Computed values

crystal	space group	theory	result
Li4SrN2	I41/amd	r²SCAN	electron effective mass in the ab plane 0.35 m₀; electron effective mass along c 0.26 m₀
ScNbO₄ (scandium niobate)	Cmmm, orthorhombic	r²SCAN	electron effective mass along c 0.68 m₀; m_e*[010] 0.84 m₀; a-axis electron effective mass 3.5 m₀
Sr₂ZnSbAs	P2₁/m, monoclinic	r²SCAN+rVV10	m_e*[010] 0.49 m₀; electron effective mass at 5° from the normal to the bc plane 0.53 m₀; electron effective mass at 5° from the c axis 1.1 m₀
SrZnSnSe4	Ama2	r²SCAN+rVV10	electron effective mass along c 0.59 m₀; a-axis electron effective mass 0.93 m₀; m_e*[010] 1.8 m₀